Calculated properties

At the r²SCAN+rVV10 level, In(101) on ilmenite-structured ZnTiO3(0001) shows an interlayer distance at the interface of 2.09 angstrom.
At the r2SCAN meta-GGA level, a-In0.8Si0.2O1.6 in contact with Si (remark: a learned potential made the glass; this method failed its lab check) shows an insulator density of 5.724 g/cm^3 and an electronic dielectric constant of the gate insulator of 3.761.
According to r²SCAN with HSE06 band edges, a film of VRh on diamond(111) (remark: this method failed its lab check) has an Ec − EF at the interface of 3.88 eV and an EF − Ev at the interface of 1.42 eV.
At the r²SCAN+rVV10 with dielectric-dependent hybrid r²SCAN band edges level, F-43m CdSe(100) on F-43m ZnTe(100), fit 2 shows a valence-band offset (CdSe minus ZnTe) of -0.93 eV. Measurements on the interface of ZnTe with CdSe find a valence band offset of 0.7 eV (ZnTe's edge is the higher, derived from conduction offset and gaps).
At the r²SCAN with HSE06 band edges level, YAg on β-Ga2O3(100) (remark: this method failed its lab check) shows an Ec − EF at the interface of -0.16 eV and an EF − Ev at the interface of 4.35 eV.
At the r2SCAN meta-GGA level, TiSi2 on Ge(001) shows an energy per unit interface area of 1.27 J/m².
According to r²SCAN+rVV10, A15 Nb3Au(100) on a cubic YSe(100) substrate has a work of separation W_sep of 2.03 J/m², a shortest film–substrate distance of 2.76 angstrom and a CPD of 1.85 eV.
According to r²SCAN+rVV10, fcc Cu(111) on a rhombohedral RbErS2(0001) substrate (remark: this method failed a lab check: work of separation) has a work of separation W_sep of 0.37 J/m².
According to HSE06 + SOC, Ge0.96875Sn0.03125/AlAs0.8125Sb0.1875 on GaAs(110) (remark: this method failed a lab check: barrier for electrons) has a conduction-band offset (AlAs0.8125Sb0.1875 minus Ge0.96875Sn0.03125) of -0.076 eV.
According to r²SCAN+rVV10, Pm-3m PrMg(110) on Pmn21 AgCd2GaS4(100) (remark: this method failed a lab check: work of separation) has a work of separation W_sep of 1.92 J/m².
At the r²SCAN+rVV10 with HSE06 band edges level, cubic SrTiO3(100) with a cubic CaO(100) overlayer shows a valence-band offset (CaO minus SrTiO3) of -0.73 eV and a conduction-band offset (CaO minus SrTiO3) of 1.25 eV.
According to r²SCAN with HSE06 band edges, a film of AuIn2 on AlP(110) (remark: this method failed its lab check) has an Ec − EF at the interface of 0.94 eV and an EF − Ev at the interface of 1.31 eV.
According to r²SCAN+rVV10 with HSE06 band edges, tetragonal Nb4N5(001) on top of monoclinic HgCdO2(11-1) (remark: this method failed a lab check: a barrier's change between two metals on one substrate) has an Ec − EF at the interface of -0.29 eV and an EF − Ev at the interface of 2.14 eV.
At the r2SCAN meta-GGA level, crystalline Cu3Ta on amorphous HfO2 with 4.5 O/nm² between them (remark: a learned potential made the glass) shows a Φm,vac (separated metal slab) of 5.087 eV and an unrelaxed interfacial separation energy per unit area of 3.040 J/m².
At the HSE06 + SOC level, the In0.625Al0.375As0.6875Sb0.3125/InAsSb (Sb content 18.75%) interface, pseudomorphic on GaSb(110) shows a conduction-band offset (InAs0.8125Sb0.1875 minus In0.625Al0.375As0.6875Sb0.3125) of -0.483 eV, a valence-band offset (In0.625Al0.375As0.6875Sb0.3125 minus InAs0.8125Sb0.1875) of -0.088 eV, a theoretical band gap of In0.625Al0.375As0.6875Sb0.3125 of 0.699 eV and a theoretical band gap of InAs0.8125Sb0.1875 of 0.129 eV.
At the r2SCAN meta-GGA level, a film of Mo on ZnS(110) shows an energy per unit interface area of 1.21 J/m².
At the r²SCAN+rVV10 with HSE06 band edges level, monoclinic TaSe3(10-1) on top of rhombohedral BaTiF6(11-20) (remark: this method failed a lab check: a barrier's change between two metals on one substrate) shows an Ec − EF at the interface of 1.29 eV and an EF − Ev at the interface of 5.35 eV.
According to r2SCAN meta-GGA, a film of Nb3Au2 on InP(100) has an energy per unit interface area of -0.19 J/m².
According to r²SCAN with HSE06 band edges, crystalline PtTc in contact with a-HfO2, with 2 interfacial O atoms per nm² (remark: a learned potential made the glass; doubtful) has an EF − Ev at the interface of 2.962 eV.
At the r²SCAN with hybrid band edges level, a-Ti0.8Zr0.2O1.22N0.52 in contact with 4H-SiC (remark: a learned potential made the glass) shows a hole barrier height of 0.851 eV.
According to r²SCAN with hybrid band edges, a-Al2Hf2O7 in contact with InGaAs2 (remark: a learned potential made the glass; this method failed its lab check) has an electron barrier height of 3.043 eV and a hole barrier height of 3.079 eV.
At the r²SCAN+rVV10 level, rhombohedral MgB9N(0001) on a cubic Ge(100) substrate shows a work of separation W_sep of 1.94 J/m², a shortest film–substrate distance of 2.01 angstrom and an interface dipole Δ of -0.15 eV.
At the HSE06 with r²SCAN's spin-orbit shift level, a HfSSe/SnS heterobilayer shows a theoretical band gap of SnS of 2.126 eV and a theoretical band gap of HfSSe of 1.411 eV.
At the r²SCAN+rVV10 level, tetragonal InGaAs2(001) [zincblende (100)] on a tetragonal SnO(001) substrate shows a work of separation W_sep of 0.23 J/m², a shortest film–substrate distance of 2.95 angstrom and an interface dipole Δ of 0.66 eV.